Simulation summary

At the r2SCAN+rVV10 level, orthorhombic K2BaCdBi2 in Pmc2_1 shows an electric field gradient V_zz at Ba of 4.37 ×10²¹ V/m², a (V_xx − V_yy)/V_zz at the Ba site of 0.02, a magnitude of C_Q(Ba) of 24.9 MHz, a Ba NQR frequency ν_NQR (highest line) of 12.5 MHz, an electric field gradient V_zz at Cd of -4.18 ×10²¹ V/m² and a (V_xx − V_yy)/V_zz at the Cd site of 0.72.
At the r2SCAN+rVV10 level, triclinic C14H7NaO8 in P-1 shows an electric field gradient V_zz at Na of -1.14 ×10²¹ V/m², a (V_xx − V_yy)/V_zz at the Na site of 0.69, a magnitude of C_Q(Na) of 2.86 MHz and a Na NQR frequency ν_NQR (highest line) of 1.54 MHz.
At the r2SCAN level, monoclinic GdSb3O9 in P2_1/m shows an electric field gradient V_zz at Gd of 9.68 ×10²¹ V/m², a (V_xx − V_yy)/V_zz at the Gd site of 0.71, a magnitude of C_Q(Gd) of 297 MHz and a Gd NQR frequency ν_NQR (highest line) of 161 MHz.
According to r2SCAN, tetragonal SrIr2GaSi in P4/nmm has an electric field gradient V_zz at Sr of 3.15 ×10²¹ V/m², a (V_xx − V_yy)/V_zz at the Sr site of 0.00, a magnitude of C_Q(Sr) of 23.2 MHz, a Sr NQR frequency ν_NQR (highest line) of 3.87 MHz, an electric field gradient V_zz at Ga of -1.81 ×10²¹ V/m² and a (V_xx − V_yy)/V_zz at the Ga site of 0.00.
At the r2SCAN+rVV10 level, trigonal YAgP2S6 in P-31c shows an electric field gradient V_zz at Ag of -2.31 ×10²¹ V/m², a (V_xx − V_yy)/V_zz at the Ag site of 0.00, an electric field gradient V_zz at Y of -2.68 ×10²¹ V/m², a (V_xx − V_yy)/V_zz at the Y site of 0.00, an electric field gradient V_zz at P of -0.64 ×10²¹ V/m² and a (V_xx − V_yy)/V_zz at the P site of 0.00.
According to r2SCAN, tetragonal CaLa2MgNi in P4/mmm has an electric field gradient V_zz at Ni of -12.4 ×10²¹ V/m², a (V_xx − V_yy)/V_zz at the Ni site of 0.00, a magnitude of C_Q(Ni) of 48.6 MHz and a Ni NQR frequency ν_NQR (highest line) of 24.3 MHz.
At the r2SCAN level, monoclinic LuRhF7 in P2_1 shows an electric field gradient V_zz at Lu of 11.6 ×10²¹ V/m², a (V_xx − V_yy)/V_zz at the Lu site of 0.50, a magnitude of C_Q(Lu) of 976 MHz, a Lu NQR frequency ν_NQR (highest line) of 204 MHz, an electric field gradient V_zz at Rh of -22.2 ×10²¹ V/m² and a (V_xx − V_yy)/V_zz at the Rh site of 0.08.
At the r2SCAN+rVV10 level, monoclinic CH3NH3SnBr3 in Pm shows an electric field gradient V_zz at C of 4.47 ×10²¹ V/m² and a (V_xx − V_yy)/V_zz at the C site of 0.01.
At the r2SCAN level, hexagonal Cu6GeTaS8 in P6_3mc shows an electric field gradient V_zz at Ge of -0.29 ×10²¹ V/m², a (V_xx − V_yy)/V_zz at the Ge site of 0.00, a magnitude of C_Q(Ge) of 1.35 MHz, a Ge NQR frequency ν_NQR (highest line) of 0.225 MHz, an electric field gradient V_zz at Ta of 1.16 ×10²¹ V/m² and a (V_xx − V_yy)/V_zz at the Ta site of 0.00.
According to r2SCAN, orthorhombic Mg2Rh4Si3 in Cmce has an electric field gradient V_zz at Mg of -0.48 ×10²¹ V/m², a (V_xx − V_yy)/V_zz at the Mg site of 0.59, a magnitude of C_Q(Mg) of 2.33 MHz and a Mg NQR frequency ν_NQR (highest line) of 0.659 MHz.
According to r2SCAN, orthorhombic RhInSn2 in Cmcm has an electric field gradient V_zz at Sn of 6.74 ×10²¹ V/m² and a (V_xx − V_yy)/V_zz at the Sn site of 0.20.
At the r2SCAN level, rhombohedral NiCr3S6 in R-3 shows an electric field gradient V_zz at Ni of -1.58 ×10²¹ V/m², a (V_xx − V_yy)/V_zz at the Ni site of 0.00, a magnitude of C_Q(Ni) of 6.19 MHz, a Ni NQR frequency ν_NQR (highest line) of 3.09 MHz, an electric field gradient V_zz at S of 3.69 ×10²¹ V/m² and a (V_xx − V_yy)/V_zz at the S site of 0.25.
According to r2SCAN+rVV10, orthorhombic Ba2CuTeS5 in Cmc2_1 has an electric field gradient V_zz at Cu of 3.89 ×10²¹ V/m², a (V_xx − V_yy)/V_zz at the Cu site of 0.01, a magnitude of C_Q(Cu) of 20.7 MHz, a Cu NQR frequency ν_NQR (highest line) of 10.3 MHz, an electric field gradient V_zz at Te of -14.6 ×10²¹ V/m² and a (V_xx − V_yy)/V_zz at the Te site of 0.80.
According to r2SCAN, orthorhombic ErFeC2 in Amm2 has an electric field gradient V_zz at Fe of -6.56 ×10²¹ V/m², a (V_xx − V_yy)/V_zz at the Fe site of 0.75, an electric field gradient V_zz at C of 2.04 ×10²¹ V/m² and a (V_xx − V_yy)/V_zz at the C site of 0.65.
At the r2SCAN+rVV10 level, orthorhombic Rb2TiSe3 in Cmcm shows an electric field gradient V_zz at Rb of 3.56 ×10²¹ V/m², a (V_xx − V_yy)/V_zz at the Rb site of 0.87, a magnitude of C_Q(Rb) of 11.5 MHz, a Rb NQR frequency ν_NQR (highest line) of 6.43 MHz, an electric field gradient V_zz at Ti of -1.29 ×10²¹ V/m² and a (V_xx − V_yy)/V_zz at the Ti site of 0.52.
At the r2SCAN level, hexagonal Nb4AuB2S in P-6m2 shows an electric field gradient V_zz at B of 0.03 ×10²¹ V/m², an electric field gradient V_zz at S of 1.80 ×10²¹ V/m², a (V_xx − V_yy)/V_zz at the S site of 0.00, a magnitude of C_Q(S) of 3.01 MHz and a S NQR frequency ν_NQR (highest line) of 1.51 MHz.